crystal  space group  system  functional  remark  result
Nb3Al3Si2C4  P-3m1  -  HSE06  -  density of states within about 0.4 eV of the Fermi energy 0.254 states/eV per atom; isotropic shear modulus μ (Hill approximation) 81.35 GPa; E_VRH 213.1 GPa; second-order elastic constant C11 362.9 GPa; second-order elastic constant C12 111.7 GPa; second-order elastic constant C13 100.3 GPa
TaVCu6Zn4  I4/mmm, #139  -  SG4  -  density of states within about 0.4 eV of the Fermi energy 0.478 states/eV per atom
A15 V3Pd  -  -  LDA  -  density of states within about 0.4 eV of the Fermi energy 1.309 states/eV per atom
TaNbPt8  P4/m, #83  -  PBEsol  -  density of states within about 0.4 eV of the Fermi energy 0.985 states/eV per atom; isotropic shear modulus μ (Hill approximation) 106.0 GPa; E_VRH 282.8 GPa; highest zone-center phonon frequency of the computed cell 194.7 1/cm; excess enthalpy over a mechanical mixture of I4/m TaPt4 and I4/m NbPt4 -0.367 meV per atom; Poisson's ratio from the Hill-averaged bulk and shear moduli 0.333
Ta2TiRh9  P-3m1  -  PBEsol  -  density of states within about 0.4 eV of the Fermi energy 0.667 states/eV per atom; isotropic shear modulus μ (Hill approximation) 163.6 GPa; E_VRH 411.3 GPa; second-order elastic constant C11 527.1 GPa; second-order elastic constant C12 175.0 GPa; second-order elastic constant C13 146.5 GPa
Y2MnFe3Al4C2  Fmmm, #69  -  PBEsol+SOC  -  density of states within about 0.4 eV of the Fermi energy 0.637 states/eV per atom
BaCu  P63/mmc, #194  -  r2SCAN+SOC  -  density of states within about 0.4 eV of the Fermi energy 0.760 states/eV per atom
Ti2TaAlC2  P63mc, #186  -  r2SCAN+SOC  -  density of states within about 0.4 eV of the Fermi energy 0.312 states/eV per atom
CaAgIn2  Cmcm  -  PBEsol  -  density of states within about 0.4 eV of the Fermi energy 0.341 states/eV per atom; isotropic shear modulus μ (Hill approximation) 32.63 GPa; E_VRH 82.26 GPa; highest zone-center phonon frequency of the computed cell 176.9 1/cm; Poisson's ratio from the Hill-averaged bulk and shear moduli 0.261; longitudinal wave velocity of the polycrystalline aggregate 3.876 km/s
Hf2ZrIr6Pt3  C2/m, #12  +1.5% (001) biaxial strain, out-of-plane dimension fixed  HSEsol  -  density of states within about 0.4 eV of the Fermi energy 0.331 states/eV per atom; strain energy 15.55 meV per atom; mean biaxial stress (tension positive) 10.52 GPa
TaZr2Si3C6  P3m1  -  PBEsol+SOC  doubtful: the average over energy may be far from the value at the Fermi level itself, and can even change the other way  density of states within about 0.4 eV of the Fermi energy 0.240 states/eV per atom
Ag4Zn2InGa  Cmmm, #65  -  OFR2  -  density of states within about 0.4 eV of the Fermi energy 0.284 states/eV per atom
ScAuAg  P4/mmm, #123  -  HSE06  -  density of states within about 0.4 eV of the Fermi energy 0.291 states/eV per atom
titanium monosilicide  Fm-3m, #225  -  LDA (VWN)  -  density of states within about 0.4 eV of the Fermi energy 0.382 states/eV per atom
Pb3Sn2HgTe6  C2/m  -  AM05  -  density of states within about 0.4 eV of the Fermi energy 0.296 states/eV per atom
SrAuAg  P-1, #2  -  HSE06  -  density of states within about 0.4 eV of the Fermi energy 0.312 states/eV per atom
Sn2Ge3Se6  C2, #5  -  HSE03  -  density of states within about 0.4 eV of the Fermi energy 0.161 states/eV per atom
TaNbSe  P4/nmm, #129  -  HSE06+D3(BJ)  -  density of states within about 0.4 eV of the Fermi energy 0.365 states/eV per atom; highest zone-center phonon frequency of the computed cell 293.8 1/cm; excess enthalpy over a mechanical mixture of P4/nmm Ta2Se and P4/nmm Nb2Se -45.58 meV per atom
SnPt3S4Se2Te2  Cm  -  LDA  -  density of states within about 0.4 eV of the Fermi energy 0.174 states/eV per atom
Be2Ru  P63/mmc  -  PBEsol  -  density of states within about 0.4 eV of the Fermi energy 0.619 states/eV per atom
Fe2AuC  C2/m, #12  -  rev-vdW-DF2  -  density of states within about 0.4 eV of the Fermi energy 0.754 states/eV per atom; near-E_F spin polarization -59.81 %; maximum site-projected spin moment 1.690 μB
Zr4CoNi  I422, #97  -  WC  -  density of states within about 0.4 eV of the Fermi energy 1.216 states/eV per atom
CoTe  P63/mmc  -  SOGGA  -  density of states within about 0.4 eV of the Fermi energy 0.819 states/eV per atom
Hf2ZrVZn2Ga2  C222, #21  -  WC  -  density of states within about 0.4 eV of the Fermi energy 0.699 states/eV per atom
Zr2Sb  I4/mmm, #139  -  r2SCAN  -  density of states within about 0.4 eV of the Fermi energy 0.648 states/eV per atom
TaCo2B2  Fmmm  -  HSE06  -  density of states within about 0.4 eV of the Fermi energy 0.308 states/eV per atom; highest zone-center phonon frequency of the computed cell 645.2 1/cm
Mg6Hf2ZrIn3  C2/m, #12  at 4 GPa  HSE06  -  density of states within about 0.4 eV of the Fermi energy 0.343 states/eV per atom
LaAg2Au2  Immm, #71  -  LDA  -  density of states within about 0.4 eV of the Fermi energy 0.422 states/eV per atom
TiRu6P4  P-6m2, #187  -  HSE06  -  density of states within about 0.4 eV of the Fermi energy 0.271 states/eV per atom
LaPd2PtAuAg  Cm, #8  -  HSE06  -  density of states within about 0.4 eV of the Fermi energy 0.379 states/eV per atom; excess enthalpy over a mechanical mixture of Imm2 LaPd2Pt2Ag and Imm2 LaPd2Au2Ag -1.104 meV per atom
TaTiN2  P321, #150  -  HSEsol+SOC  -  density of states within about 0.4 eV of the Fermi energy 0.253 states/eV per atom
Sn3Ge8C  P3m1, #156  -  AM05  -  density of states within about 0.4 eV of the Fermi energy 0.207 states/eV per atom